Simulation summary

At the r²SCAN level, In₃AuCa₄ (P4/mmm) shows an atomic volume of 27 Å³/atom. According to r²SCAN, NpCaO₄ (C2/m) has a saturation magnetic polarisation J_s of 0.15 T. According to r²SCAN, Y4Rh3Zn (P4/mmm) has a real dielectric function ε_1(633 nm) of -2.6 and an imaginary permittivity ε″ at 633 nm of 8.5. At the r²SCAN level, Sn₃Ni₁₂Fe (P4/mmm) shows a saturation magnetic polarisation J_s of 0.37 T and a degree of spin polarisation at the Fermi energy of -33 %. At the r²SCAN level, HgLi₃Na₃Cl₈ (R-3m) shows a 5d orbital population per Hg atom (occupied states) of 10, a mean energy of the filled mercury 5d states measured from the valence band edge of -5.15 eV, a 3p orbital population per Cl atom (occupied states) of 5.7 and a mean energy of the filled chlorine 3p states measured from the valence band edge of -1.66 eV. At the r²SCAN level, CaPd5Si (P4/mmm) shows a Ca 3d PDOS at E_F (states/eV/Ca atom) of 0.22, a Pd 4d PDOS at E_F (states/eV/Pd atom) of 0.094 and a Si 3p PDOS at E_F (states/eV/Si atom) of 0.24. According to r²SCAN, Ba3Mg2Zn4 (C2/m) has an absorption cross section per unit volume of a small sphere in water from 400 to 700 nm of 28 μm²/μm³ and an absorption cross section per unit volume of a small sphere in water from 700 to 1350 nm of 5.6 μm²/μm³. According to r²SCAN, GdB2C2 (P4/mbm) has a Gd 5d PDOS at E_F (states/eV/Gd atom) of 0.43, a Gd 4f PDOS at E_F (states/eV/Gd atom) of 0.067, a B 2p PDOS at E_F (states/eV/B atom) of 0.098 and a C 2p PDOS at E_F (states/eV/C atom) of 0.051.